First-principles data

[r²SCAN+rVV10] a single Cu adatom on Co(0001) with Pb in a quarter of its top layer (remark: this method missed its lab check on metal adatoms; the added element's arrangement is assumed): adsorption energy from the free atom (negative if bound) = -3.135 eV
[GGA-PBEsol] one adsorbed Ir atom on an Cu(110) substrate (remark: the same calculation in r2SCAN+rVV10 missed its lab check on metal adatoms; the adatom is metastable, as it's lower once it enters or rearranges the surface): adsorption energy from the free atom (negative if bound) = -6.329 eV
[ωB97M-V//ωB97X-D3(BJ)] gaseous ZrClBr2, name: dibromochlorozirconium (remark: not checked against measurements; a ground state's spin is unsure): adiabatic electron affinity = 1.50 eV, anion vertical detachment energy = 1.76 eV
[rev-vdW-DF2] the reaction cyclo[CH2CH2CH2CHCH]* → cyclo[CH2CH2CHCHCH]* + H* on Si-terminated IrSi(011) (axes b < a < c) (remark: this method missed its lab check): activation barrier from the adsorbed reactant = 0.70 eV, energy of the transition state relative to the gas-phase reactant = -0.53 eV
[optB88-vdW//rev-vdW-DF2] SiH3Cl_ads → SiH3_ads + Cl_ads on silicon-terminated NiSi2(111) (remark: the same calculation in rev-vdW-DF2 missed its lab check): activation barrier from the adsorbed reactant = 0.62 eV, energy of the transition state relative to the gas-phase reactant = 0.25 eV
[harmonic transition-state theory on RPBE//rev-vdW-DF2] Al(CH2CHCH2)I2* → AlI2* + CH2CHCH2* on Al/Rh-terminated RhAl(110): log10 of the forward rate constant in s⁻¹ (200 °C) = 3.9, log10 of the forward rate constant in s⁻¹ (300 °C) = 5.6, log10 of the forward rate constant in s⁻¹ (400 °C) = 6.7, log10 of the reaction probability per collision from the gas (300 °C) = 0.0
[transition-state theory on r²SCAN+rVV10] a-Si3N4 with 4.3 NH2/nm² and 4.3 NH/nm², reaction [C5H7O2]* + Hf(NEtMe)4 → NEtMe* + [C5H7O2]Hf(NEtMe)3 (Hf(NEtMe)4 = tetrakis(ethylmethylamido)hafnium) at a full inhibitor layer of acetylacetone (enol) (bound by Hacac + NH2* → C5H7O2* + NH3; 3.4 per nm²), less one molecule per cell,, 1.16 nm² cell, gas at 10 Pa (remark: not checked against measurements; crowded by its periodic images; from a constrained structure, not a true saddle; its edge-sharing tetrahedra may be unusually reactive; one patch of a glass that a learned potential made; the final products' energy is unknown; the slab has a lower form; with estimated vibrations): log10 of the net rate per site in s⁻¹, ignoring competing reactions (150 °C) = -39.2, log10 of the net rate per site in s⁻¹, ignoring competing reactions (250 °C) = -32.7, log10 of the net rate per site in s⁻¹, ignoring competing reactions (350 °C) = -28.2
[ωB97X-D3(BJ)] the gas-phase abstraction Ru(chd)(CO)3 + NH2 → Ru(cyclo[CH2CHCHCHCHCH])(CO)3 + NH3, chd: 1,3-cyclohexadiene: activation entropy at 298 K and 1 bar (from separated reactants, doublet path) = -132.2 J/(mol K), zero-point contribution to the activation enthalpy (from separated reactants, doublet path) = -3.6 kJ/mol
[ωB97M-V//ωB97X-D3(BJ)] gaseous AlH(SiMe3), name: hydrido(trimethylsilyl)aluminium: root-mean-square radius of the orbital emptied by vertical ionization = 2.0 Å
[DD-PBE0 on HSE06 geometries] diamond cubic Si (space group Fd-3m), interstitial Hf, charge 0, spin 1, about C3v symmetry, nucleus: Si with 4 Si at 2.32 to 2.49 Å and 1 Hf at 2.47 Å, 2.47 Å from the atom with the most spin (remark: the ground state is unsure; sensitive to the k-mesh; the isotropic part lacks core polarization): isotropic ²⁹Si hyperfine coupling a = 5.22 MHz, axial ²⁹Si hyperfine coupling b (A∥ = a + 2b) = -0.20 MHz
[optB88-vdW//rev-vdW-DF2] elementary step CH3OH* → CH2OH* + H* on F-covered Mo(110) with 7.1 preadsorbed F atoms per nm², 1.12 nm² cell (remark: not checked against measurements; the layer rearranges into a higher form than its reference, and a lower one may exist): reaction energy (each species adsorbed separately) = 0.31 eV
[HISS] an O vacancy in amorphous In-Ga-Zn oxide (In:Ga:Zn = 1:4:1), 174-atom sample no. 7, Fermi level at the conduction band minimum, against ½O2 (remark: a learned potential made the glass; not checked against measurements): formation energy at the most stable site (charge +2) = 4.00 eV, formation energy at the most stable site (charge 0) = 3.27 eV
[ωB97X-D3(BJ)] gaseous BF3⁻, doublet, anion of: boron trifluoride (remark: the ion is at best metastable): Hirshfeld charge on the B atom = -0.14 e, Hirshfeld charge on each F atom = -0.29 e, Hirshfeld spin population on the B atom = 0.78, Hirshfeld spin population on each F atom = 0.07
[r²SCAN + Boltzmann transport with a constant mean free path] rhombohedral ZrKS2 (space group R-3m, no. 166), r2SCAN structure (remark: not checked against measurements; the lattice has imaginary phonons at 295 K in one or more functionals): transverse orbital magnetoresistance Δρ/ρ (averaged over three axes, with field times mean free path at 100 T nm) = 0.28 %, transverse orbital magnetoresistance Δρ/ρ (averaged over three axes, with field times mean free path at 1000 T nm) = 19 %, longitudinal orbital magnetoresistance Δρ/ρ (averaged over three axes, with field times mean free path at 100 T nm) = 0.087 %, longitudinal orbital magnetoresistance Δρ/ρ (averaged over three axes, with field times mean free path at 1000 T nm) = 6.4 %
[PBE0-D3(BJ)//ωB97X-D3(BJ)] gaseous MoH(CO)3⁺, singlet, cation of: tricarbonylhydridomolybdenum: electronic energy of the triplet relative to the singlet = 0.50 eV
[r²SCAN-D4//ωB97X-D3(BJ)] CI3 + Br channel of gas-phase CBrI3 dissociation (remark: not checked against measurements): bond dissociation energy at 0 K = 1.98 eV
[r²SCAN+rVV10] bare amorphous InGaZnO4, surface Zn atom (bonded to 3 O, and to N of the adsorbate; 1.5 Å below the adsorbate-free surface's top heavy atom) beside intact adsorbed SiH3(NMe2), coverage 0.86 per nm² (remark: one small patch, and a learned potential made the glass; at best metastable, as a reacted form is lower): shortest bond length Zn-O = 1.96 Å, longest bond length Zn-O = 2.05 Å, bond length Zn-N (to the adsorbate) = 2.00 Å
[HSE06-D3(BJ)//r²SCAN+rVV10] bare (-111) surface of monoclinic HfO2, reaction Hf(NEtMe)4 → Hf(NEtMe)3* + NEtMe* (dissociative adsorption), 1.31 nm² cell (remark: r2SCAN+rVV10 missed its lab check on barriers; a higher saddle may lie on the way; a lower path may exist; a more strongly bound state lies off this path; crowded by its periodic images; the saddle covers only a later part of the step): activation barrier (from the adsorbed state) = 0.72 eV, overall barrier (largest rise from any state to a later one) = 0.72 eV
[LAK on r²SCAN geometries] a-InGaZnO (In:Ga:Zn = 1:1:4), Zn atom (bonded to 4 O at 1.94 to 2.13 Å), defect-free, quenched sample 1 (remark: such values missed their lab check; a learned potential made the glass): quadrupole coupling C_Q of ⁶⁷Zn = 18.2 MHz
[r²SCAN-D4//ωB97X-D3(BJ)] the gas-phase dissociative electron attachment e⁻ + Et2S → CH3CH2SCH2 + CH3⁻, parent molecule: diethyl sulfide (remark: not checked against measurements): thermochemical threshold energy at 0 K = 3.20 eV
[r²SCAN+rVV10] antipolar Pbca phase of HfO2 with 3.12% of the cations replaced by Al, another 3.12% by Sc and 1.56% of the O atoms removed for charge compensation, stress-free, one quasi-random Hf30AlScO63 cell (remark: not checked against measurements): energy relative to the polar Pca21 phase = -15.8 meV per formula unit
[optB88-vdW//rev-vdW-DF2] reaction AlH3(N(CH3)3)* → AlH3* + N(CH3)3* on Ir(111) precovered with 11.6 F per nm², 1.03 nm² cell (remark: the same calculation in rev-vdW-DF2 missed its lab check on clean surfaces' barriers; only an estimate, as no saddle converged; the clean surface's value is doubtful): energy of the transition state less that on the clean surface, both relative to the gas = -1.15 eV
[optB88-vdW on rev-vdW-DF2 geometries] bare Ta(110), ordered monolayer of the phosphonic acid C18H39O3P (R-PO(OH)2 → RPO3H* + ½ H2, R = octadecyl), 4.35 molecules per nm², 1 per cell (remark: this kind of calculation missed its lab check; such changes were mostly too negative; noisy by about 0.05 eV): change in work function on coating = -2.43 eV
[ωB97X-D3(BJ)] gaseous MoO2ClBr⁺, doublet, cation of: bromochlorodioxomolybdenum: zero-point energy = 0.239 eV, lowest harmonic wavenumber = 66 cm-1, highest harmonic wavenumber = 1128 cm-1
[ωB97X-D3(BJ)] gaseous ScCl2Br⁺, doublet, cation of: bromodichloroscandium: highest Hirshfeld spin population on one Cl atom = 0.34, Hirshfeld spin population on the Br atom = 0.65
[r²SCAN + Boltzmann transport with a constant mean free path] YPdGa2 (space group Cmcm), r2SCAN structure, axes a < c < b (remark: this method missed its lab check): ordinary weak-field Hall coefficient at 295 K (negative if electron-like) (field along a) = 3.18 ×10⁻¹⁰ m³/C, ordinary weak-field Hall coefficient at 295 K (negative if electron-like) (field along b) = 5.79 ×10⁻¹⁰ m³/C, ordinary weak-field Hall coefficient at 295 K (negative if electron-like) (field along c) = 3.56 ×10⁻¹⁰ m³/C, ordinary weak-field Hall coefficient at 295 K (negative if electron-like) (averaged over directions) = 4.18 ×10⁻¹⁰ m³/C
[rev-vdW-DF2] the reaction cyclo[C(CC)CHCHC(CH)CHCH]* + O* → cyclo[C(C)CHCHC(CC)CHCH]* + OH* on Ru(0001): C-H distance in the transition state (breaking bond) = 1.45 Å, H-O distance in the transition state (forming bond) = 1.27 Å, magnitude of the transition state's imaginary frequency (rigid slab) = 1576 cm-1, net Bader charge on the adsorbate in the transition state = -2.07 e, zero-point correction to the forward barrier = -0.15 eV
[B2GP-PLYP-D3(BJ)//ωB97X-D3(BJ)] the gas-phase dissociative ionization e⁻ + FSO3H → OSFO2 + H⁺ + 2 e⁻, parent molecule: fluorosulfonic acid (remark: not checked against measurements): thermochemical threshold energy at 0 K = 18.21 eV
[RPBE//rev-vdW-DF2] reaction Ti(Cp)* → Ti* + (Cp)* on Si-terminated C54-TiSi2(111): activation barrier from the adsorbed reactant = 2.38 eV
[rev-vdW-DF2] reaction Ti(CH2)Cl3* → TiCl3* + CH2* on Al-terminated γ-TiAl(110) (remark: the saddle has no imaginary mode on a rigid slab): Ti-C distance in the transition state (breaking bond) = 3.92 Å, net Bader charge on the adsorbate in the transition state = -2.43 e, zero-point correction to the forward barrier = 0.01 eV
[rev-vdW-DF2//r²SCAN+rVV10] α-cristobalite SiO2(101) with 4.9 Q3 silanols (single Si-OH) per nm², reaction O-SiH2(NHtBu)* + H2O → O-SiH2(OH)* + tBuNH2 (co-reactant's ligand exchange; following O-H* + SiH2(NHtBu)2 → O-SiH2(NHtBu)* + tBuNH2; the grafted Si is bonded to one O of the surface), 1.63 nm² cell (remark: not checked against measurements): adsorption energy before reaction (negative if bound) = -0.72 eV, reaction energy (from the separated reactants to the separated products) = -0.31 eV, reaction energy (from the separated reactants to the adsorbed products, before desorption) = -1.19 eV, desorption energy of the gaseous product = 0.89 eV
[r²SCAN with HSE06 band edges] CuAu-ordered GaAlAs2 (space group P-4m2), Ag on Al's site, an ordered alloy: zero phonon line (hole capture at charge -2) = 0.93 eV, relaxation energy (hole capture at charge -2) = 0.09 eV, emission width at 300 K (hole capture at charge -2) = 0.16 eV